F<sub>5</sub>OPRb<sub>2</sub> in I4mm | r2SCAN shifted to the HSE06 gap | refractive index at long wavelengths: 1.43 | electronic permittivity: 2.04 | refractive index at 589 nm: 1.43 | birefringence at long wavelengths: 0.005 | birefringence at 589 nm: 0.005 | Abbe number: 110
Rh<sub>2</sub>ZnZr in Fm-3m | DFT (r2SCAN) | states at the Fermi level: 0.18 per eV per atom
PtZnZr<sub>6</sub> in I4/mmm | DFT (r2SCAN) | elastic constant (C11): 143 GPa | elastic constant (C12): 94.0 GPa | elastic constant (C13): 101 GPa | elastic constant (C33): 140 GPa | elastic constant (C44): 63.4 GPa | elastic constant (C66): 61.2 GPa
Ir<sub>6</sub>NiRu<sub>2</sub> in C2/m | hybrid DFT (HSE06) | computed band gap: 0.00 eV
Mg5Ga5Al2 in C2/m | DFT (r2SCAN) | states at the Fermi level: 0.32 per eV per atom
Y4PtPSe2 in #10 | DFT (r2SCAN) | shear modulus: 39.5 GPa | Young's modulus: 101 GPa | Poisson ratio: 0.28 | density: 6.38 g/cm³ | hydrostatic bulk modulus: 77.7 GPa | universal anisotropy index: 0.71
TbGa6 in P4/nbm | DFT (r2SCAN) | formation energy: -0.36 eV/atom
P<sub>3</sub>Pd<sub>4</sub>Sr<sub>2</sub> in I-4m2 | DFT (r2SCAN) | field gradient Vzz (Sr): 2.54 ×10²¹ V/m² | field gradient's asymmetry (Sr): 0.30 | quadrupole coupling size (Sr): 18.8 MHz | highest NQR line (Sr): 3.10 MHz
RbAlAs2O7 in P-1 | DFT (r2SCAN) | energy above hull: 0.0 meV/atom | cohesive energy: 4.70 eV/atom | density: 4.06 g/cm³; vs measured: density = 3.9 g/cm³ (triclinic, directly measured, uncertainty 0.3)
LaPt<sub>2</sub> in P6/mmm | DFT (r2SCAN) | mean Bader basin volume (La): 20.6 Å³ | mean Bader basin volume (Pt): 24.2 Å³
Ag<sub>2</sub>Cl<sub>8</sub>Mn<sub>3</sub> in R-3m | r2SCAN+U | net magnetic moment: 0.00 μB/atom
Ag<sub>2</sub>Se<sub>4</sub>V in P-42m | r2SCAN+rVV10 | colour CIELAB (L*): 59 | colour CIELAB (a*): 1 | colour CIELAB (b*): 3 | colour CIELAB (C*): 3